optB88-vdW//r2SCAN+rVV10 predicts that the reaction RuCp2 → Ru(C5H5)* + C5H5* (opening one of the surface's Si-O bonds; RuCp2 = bis(cyclopentadienyl)ruthenium) on dehydrated amorphous SiO2 with 1.4 free OH groups per nm² and strained, exposed Si atoms (1.45 nm² cell) (remark: not checked against measurements; one patch of a glass that a learned potential made; the slab has a lower form) has a reaction energy (from the separated reactants to the adsorbed products) of -0.22 eV.

transition-state theory on ωB97M-V//r2SCAN+rVV10 predicts that MoO2Cl2 adsorbed on a full inhibitor layer of (dimethylamino)trimethylsilane (bound by SiMe3(NMe2) + F* → C2H6N* + SiC3H9F; 2.5 per nm²) on non-crystalline HfO2 with an areal fluorine density of 6.7 atoms nm⁻² (1.19 nm² cell, gas at 10 Pa) (remark: not checked against measurements; one patch of a glass that a learned potential made; the slab has a lower form; with estimated vibrations) has a log10 of the equilibrium fractional coverage by the intact molecule, ignoring reactions (400 °C) of -4.8.

transition-state theory on optB88-vdW//r2SCAN+rVV10 predicts that the reaction [C6H6N]* + Mo(CO)6 → [C6H6N]Mo(CO)5* + CO at a full inhibitor layer of aniline (bound by aniline → C6H6N* + ½ H2; 4.5 per nm²) on TiN(100) (clean surface) (1.78 nm² cell, gas at 10 Pa) (remark: not checked against measurements; from a constrained structure, not a true saddle; with estimated vibrations) has a log10 of the rate constant of the reaction from the adsorbed state in s⁻¹ (250 °C) of -39.7.

transition-state theory on optB88-vdW//r2SCAN+rVV10 gives the reaction MoCl5 → MoCl4* + Cl* at a full inhibitor layer of aniline (bound by aniline → C6H6N* + ½ H2; 4.0 per nm²) on ruthenium (0001) surface with an ordered (2×2) oxygen adlayer in hcp hollows at 1/4 monolayer coverage (1.76 nm² cell, gas at 10 Pa) (remark: not checked against measurements; each molecule is taken to wait as the bound ion; from a constrained structure, not a true saddle; the adsorbed precursor is ionized, so this holds only at about one per cell; the product can fall back, so it assumes a further step that takes 1 s; the top may be a constrained point on the way into the layer; with estimated vibrations) a log10 of the net rate per site in s⁻¹, ignoring competing reactions (250 °C) of -6.7, a log10 of the net rate per site in s⁻¹, ignoring competing reactions (400 °C) of -7.6 and a log10 of the net rate per site in s⁻¹, ignoring competing reactions (550 °C) of -8.8.

r2SCAN+rVV10 predicts that the reaction [C4H7O]* + Mo(cht)(CO)3 → [C4H7O]Mo(cht)(CO)2* + CO (Mo(cht)(CO)3 = tricarbonyl(cycloheptatriene)molybdenum) at a full inhibitor layer of butanal (bound by butanal → C4H7O* + ½ H2; 4.0 per nm²) on clean tungsten (110) surface (1.48 nm² cell) (remark: not checked against measurements) has a reaction energy (from the separated reactants to the adsorbed products) of 1.10 eV.

r2SCAN+rVV10 predicts that the reaction [C8H17S]* + RuO4 → [C8H17S]ORuO3* at a full inhibitor layer of 1-octanethiol (bound by OctSH → C8H17S* + ½ H2; 6.1 per nm²) on clean copper (111) surface (1.48 nm² cell) (remark: not checked against measurements) has a reaction energy (from the separated reactants to the adsorbed products) of -0.96 eV.